Computed values

AuCl<sub>3</sub> (gold chloride) (P2<sub>1</sub>/c), biaxial ε<sub>∥</sub> = +0.75%, (001) plane by evGW0@r2SCAN => theoretical minimum vertical band gap 3.677 eV, median photon energy hν for optical transitions 8.562 eV
Zn4N (Pm-3m) by vdW-DF-cx => theoretical energy band gap 0.00 eV